Calculated properties

At the r2SCAN level, zinc blende GaN with Yb on 25% of the cation sites (stress-free, one quasi-random Ga36Yb12N48 cell) (remark: not checked against measurements) shows a relative energy (wurtzite phase = 0) of 68.7 meV per formula unit. According to optB88-vdW//r²SCAN+rVV10, the reaction [C2H5O]* + HfCl4 → Cl* + [C2H5O]HfCl3* at a full inhibitor layer of ethanol (bound by EtOH + OH* → C2H5O* + H2O; 4.5 per nm²) on hydroxylated m-ZrO2(-111) with 4.5 × 10¹⁴ bridging OH/cm² (surface cell area 1.33 nm²) (remark: not checked against measurements; from a constrained structure, not a true saddle) has a ΔE_TS (vs. separated reactants) of -0.51 eV. According to r²SCAN molecular dynamics, a PKA on the N sublattice of Si3N4 (182-atom β-Si3N4 cell at 0 K, struck atom outside the threefold axes with 3 bonds to Si, momentum directed along [-0.03 -0.1 0.13 1], 60° from the direction of a bonded neighbour, Si atom at forward distance 3.4 Å and lateral offset 0.3 Å) has a peak kinetic energy of any non-PKA atom (35.7 eV recoil) of 12.2 eV, a peak kinetic energy of any non-PKA atom (42.8 eV recoil) of 17.4 eV, a peak kinetic energy of any non-PKA atom (51.4 eV recoil) of 23.6 eV, a peak kinetic energy of any non-PKA atom (56.3 eV recoil) of 27.3 eV and a peak kinetic energy of any non-PKA atom (61.6 eV recoil) of 31.1 eV. According to rev-vdW-DF2, the reaction chain-C6* → 2 CCC* on Co/Si-terminated CoSi(100) (chain-C6: a chain of bare carbon atoms) (remark: the barrier may be far too high, as the path may not begin at the reactant's lowest pose) has a C···C distance in the TS, breaking bond of 2.12 angstrom, a modulus of the imaginary harmonic frequency of the transition structure on a rigid slab of 459 cm-1, a transition-state net Bader charge of the adsorbate of -2.96 e and a zero-point energy correction to the forward activation energy of -0.08 eV. At the CCSD(T)//ωB97X-D3(BJ) level, the gas-phase dissociative electron attachment e⁻ + OsH3 → OsH2⁻ + H (remark: not checked against measurements) shows a thermochemical onset at 0 K of 1.56 eV. At the scalar-relativistic PBE0 level, a single gas-phase pair of neutral As and Re atoms (energies in the center-of-mass system, collision at zero impact parameter, lowest state found) (remark: not checked against measurements; lacks spin-orbit coupling, which matters here) shows a minimum internuclear distance at a collision energy of 1 eV of 1.794 angstrom, a minimum internuclear distance at a collision energy of 3 eV of 1.726 angstrom, a minimum internuclear distance at a collision energy of 10 eV of 1.590 angstrom, a minimum internuclear distance at a collision energy of 30 eV of 1.402 angstrom, a minimum internuclear distance at a collision energy of 100 eV of 1.140 angstrom and a minimum internuclear distance at a collision energy of 300 eV of 0.902 angstrom. According to CCSD(T)//ωB97X-D3(BJ), the gas-phase ion-pair formation e⁻ + PH2(NHtBu) → PH2⁻ + NHtBu⁺ (rearranged) + e⁻ (remark: not checked against measurements) has a thermochemical onset at 0 K of 6.86 eV. According to ωB97M-V without VV10//ωB97X-D3(BJ), gaseous CrO2 (name: chromium dioxide) (remark: not checked against measurements) has an isotropic static electronic polarizability of 5.49 Å^3. At the RPBE on r²SCAN+rVV10 geometries level, an isolated Sr atom on unsupported graphene with a divacancy whose rim has 4 C sites occupied by O (remark: the same calculation in r2SCAN+rVV10 missed its lab check) shows a binding energy at the most stable site, relative to the free atom (positive = bound) of 1.58 eV and an energy relative to an adatom on the pristine sheet at its deepest site of -1.21 eV. According to rev-vdW-DF2//r²SCAN+rVV10, YCp3 adsorbed on α-cristobalite SiO2(101) with 4.9 single silanols per nm² (adsorbed as the whole molecule, 0.61 per square nanometre) (remark: the same calculation in r2SCAN+rVV10 missed its lab check) has a binding energy to the surface (negative if bound) of -1.29 eV. According to r²SCAN+rVV10, 2H-WS2 (P63/mmc) with Cl on 2.08% of the S sites (7.7×10²⁰ cm⁻³) (bulk layered crystal, periodic array of neutral dopants, at the undoped r2SCAN+rVV10 lattice) (remark: not checked against measurements; rough, as the carriers share unlike valleys) has an average relative lattice constant change expected on relaxing the supercell of -0.053 %, a Δc/c upon cell relaxation of -0.076 %, an eigenstrain perpendicular to the c axis of -0.042 %, a (Δa/a)/N_dopant of -0.70 Å^3 and a calculated band gap change due to dopant-induced lattice strain alone of -0.003 eV. According to r²SCAN with half a core hole, an O atom (of a hydroxyl; neighbours In at 2.21 Å (which has 6 O), In at 2.32 Å (6 O), In at 2.34 Å (5 O); H at 0.993 Å; 0.99 Å from the defect) at interstitial H (charge +1; as a hydroxyl; nearest metals In at 2.5 Å, Ga at 2.7 Å, In at 2.7 Å, In at 2.9 Å and Ga at 2.9 Å) in In-Ga-Zn oxide (amorphous, 2:1:2 metal atomic ratio) (broadened by 1 eV, energy scale aligned to the experimental peak of ZnO) (remark: not checked against measurements; a learned potential made the glass) has an O K-edge XAS peak cross-section (1st of 2 peaks) of 0.88 Mb and a cross section at the 2nd of 2 maxima in the O K-edge NEXAFS of 1.43 Mb.